Computed values

Within PBE, hexagonal AuCl in #194 is found to have a calculated density of 6.269 g/cm3, an average nearest-neighbour interatomic distance of 2.479 angstrom and an average of the 4 shortest interatomic distances from the Au site of 2.823 angstrom. As measured, AuCl (I41/amd) has a density of 7.57 g/cm³.

Within PBEsol, In3GaS4 in I422 (at 0.5 GPa) (remark: doubtful: the gap is so narrow that the bands may be crossed or inverted) is found to have a theoretical smallest direct gap of 0.104 eV.